First-principles data

When CaGa in Pnma is calculated with r2SCAN meta-GGA, the n(Ga 4s) per atom summed over filled states is 1.4, the Ga 4s-band center vs. EF (occupied states) is -6.00 eV, the n(Ga 4p) per atom summed over filled states is 2.9 and the Ga 4p-band center vs. EF (occupied states) is -1.66 eV.
We ran r2SCAN+SOC on NaIBr in C2/m and found that its electronic band gap at the r2SCAN+SOC level is 1.47 eV.